Calculated properties

[ωB97X-D3(BJ)] the product complex of the gas-phase ligand exchange ZrCl4 + Zn(C2H5)2 → Zr(C2H5)Cl3 + Zn(C2H5)Cl, singlet: r(Zr–Cl) of the scissile bond = 2.60 angstrom, Zr-Cl Mayer bond order (bond broken by the reaction) = 0.57, r(Zn–C) of the scissile bond = 4.87 angstrom, Zn-C Mayer bond order (bond broken by the reaction) = 0.00, Zr–C separation for the bond created by the reaction = 2.17 angstrom, Mayer bond order for the zirconium–carbon bond established in the course of the reaction = 1.04
[ωB97X-D3(BJ)] gaseous ZrCl3(NH2)⁻, doublet, anion of: amidotrichlorozirconium: distance between the central Zr atom and a coordinating Cl atom = 2.448 angstrom, distance between Zr and N = 2.065 angstrom, smallest angle subtended at zirconium by two bonded chlorine atoms = 103 degrees, ∠(Cl–Zr–Cl)_max = 126 degrees, smallest Cl–Zr–N valence angle = 101 degrees, maximum Cl-Zr-N angle = 124 degrees
[ωB97X-D3(BJ)] gaseous ZrCl2(NMe2)⁺, singlet, cation of: dichloro(dimethylamido)zirconium: distance between the central Zr atom and a coordinating Cl atom = 2.289 angstrom, distance between Zr and N = 1.929 angstrom, Cl–Zr–Cl angle = 118 degrees, angle between the Zr–Cl and Zr–N bonds = 112 degrees
[PBE0-D3(BJ)] gaseous ZrCl3(OiPr): d_Zr-Cl (central atom-ligand bond) = 2.345 angstrom, d_Zr-O (central atom-ligand bond) = 1.859 angstrom, partial charge on the central Zr from IAO population analysis = 1.36 e, QTAIM atomic charge q(Zr) at the central atom = 2.45 e
[ωB97X-D3(BJ)] gaseous ZrCl(OMe)3⁻, doublet, anion of: chlorotrimethoxozirconium (remark: the ion is at best metastable): distance between Zr and Cl = 2.533 angstrom, distance between the central Zr atom and a coordinating O atom = 1.997 angstrom, smallest Cl–Zr–O valence angle = 88 degrees, maximum Cl-Zr-O angle = 154 degrees, smallest angle subtended at zirconium by two bonded oxygen atoms = 95 degrees, ∠(O–Zr–O)_max = 153 degrees
[ωB97X-D3(BJ)] ZrCl4 + Si2H6 → ZrHCl3 + SiH3SiH2Cl (gas-phase ligand exchange): r(Zr–Cl) of the reacting bond in the first reactant = 2.31 angstrom, Zr–Cl Mayer bond order in the first reactant (reacting bond) = 1.12, net charge on the Zr atom in reactant 1 by Hirshfeld partitioning = 0.63 e, d(Si–H) of the reacting bond in the second reactant = 1.49 angstrom, Si-H Mayer BO (reacting bond, reactant 2) = 0.95, q_Hirshfeld(Si) at the reaction site in reactant 2 = 0.2 e